Ta₃P₅ (Cmcm) (+1.5% equibiaxial strain in (010)) was studied in HISS+SOC, where its near-Fermi-level density of states (DOS, window half-width ≈ 0.4 eV) equals 0.386 states/eV per atom, its strain energy equals 5.441 meV atom⁻¹ and its mean in-plane stress σ_∥ (positive = tensile) equals 2.891 GPa.
SnCdSe (P3m1) was studied in r²SCAN, where its atomic volume equals 26.0 Å3/atom.
Within r²SCAN, FeRhCoSi (F-43m) (+1% uniaxial strain along [001]) (remark: without LO-TO splitting) is found to have an ω_max(Γ) of 292 cm^-1.
Within HSE, SnMnLa₂ (R3m) (remark: not the ground state) is found to have a total magnetic moment per atom of 0.78 μB/atom.
Within PBE0, ordered Ge₀.₅Si₀.₅O₂ (I4̄) (keeping the SnSiO₄ lattice) is found to have a calculated lowest direct bandgap of 6.958 eV.
Ga₂NiSe₄ (I4̄) was studied in HSE (remark: doubtful), where its calculated band gap equals 0.86 eV.
CsRb2InBr3Cl (Pm) (+1.6% biaxial strain in the (001) plane, other dimensions held) was studied in HSE, where its calculated band gap equals 4.12 eV.
Within r²SCAN+D3(BJ), Sr₂SeI₂ (P3̄m1) is found to have an E_form of -2.27 eV per atom.